Computed values

MnCl₂(101̄4) surface, reaction Mn(OH)2* → Mn vacancy + Mn(OH)2(g) at a top Mn atom (originally bonded to 5 Cl), surface unit cell of 1.58 nm² by r²SCAN+rVV10 (remark: not checked against measurements) => energy to desorb the etch product 3.77 eV
rutile MgF2 in P42/mnm, Nb on Mg's site, in the growth that favours it most, with chemical potentials relative to the elements of 0 eV for Nb and -3.05 eV for Mg by r²SCAN with HSE06 band edges (remark: an unsure finite-size correction; not checked against measurements) => defect formation energy ΔHD,q (q = +3, EF = EV) -10.53 eV, defect formation energy ΔHD,q (q = +2, EF = EV) -8.45 eV
aminated m-HfO₂(001) surface with bridging NH₂ and bridging OH coverages of 3.8 and 3.8 nm⁻², respectively, C atom (in C4F5; bonded to 2 C, and to O of the surface) of reacted hexafluorobutadiene (split into C4F5 (on O) and F (on Hf)), coverage = 0.95/nm2 by HSE06 ΔSCF on r²SCAN+rVV10 geometries (remark: not checked against measurements; the surface is metastable, as it has a lower form; other products may be lower) => carbon 1s core-level binding-energy shift relative to carbon bonded to 2 carbon and F in gaseous C₄F₆ -3.09 eV
monoclinic ZrO2 in P21/c, Nb on Zr's site next to Sc on Zr's site, charge -1, spin 1/2, about C1 symmetry, nucleus: Zr with 7 O at 2.06 to 2.27 Å, 3.32 Å from the atom with the most spin by PBEsol on HSE06 geometries (remark: hardly checked against measurements for such a metal; the isotropic part lacks core polarization) => ⁹¹Zr anisotropic hyperfine coupling constant b (A∥ = a + 2b) -0.39 MHz
α-PdCl2(110), top Pd atom (originally bonded to 4 Cl) carrying 2 I (the surface has 2 Cl fewer), 1.55 nm² cell by r²SCAN+rVV10 => Bader partial charge on the palladium atom 0.40 e, total Bader charge on the ligands 0.06 e, outward movement of the Pd atom 0.24 Å, d_min(Pd–surface) 2.34 Å, number of bonds still linking the Pd atom to the surface 2
Al₃As₄In in P4̄3m, Ta substituting for Al, atomically ordered alloy by HSE06 (remark: a charge may not be stable) => lowest stable defect charge state -1 e
amorphous InGaZnO4, Zn atom (bonded to 4 O; 3.98 Å from the defect) at an O vacancy with one H 2.3 Å away (charge +1; as H on metal; the missing O was bonded to 1 In, 1 Ga and 2 Zn; the metals nearest to the vacant site are Ga at 2.0 Å, Zn at 2.2 Å, Zn at 2.4 Å, In at 3.0 Å and Ga at 3.1 Å) by r2SCAN (remark: not checked against measurements; a learned potential made the glass; without the cell's charged background, about 0.2 eV higher per unit of positive charge; with the core hole its sign may differ) => initial-state zinc 1s core-electron binding energy minus its mean value in the film without defects -0.13 eV, initial-state Zn 1s core-level binding energy shift relative to the same atom in the defect-free structure -0.43 eV
self-trapped holes (a peroxide at charge +2) in amorphous Ga-Zn oxide (Ga:Zn = 1:5), on atoms within a few Å of an O site at the VBM, initial O–Zn bond lengths 1.90, 1.98, 1.98 and 2.01 Å by DD-PBE0 (remark: a learned potential made the glass; not checked against measurements, and a related check on crystals missed; one site in one model) => (+2/0) charge transition level below the CBM 2.19 eV, (+2/0) charge transition level above the VBM 1.42 eV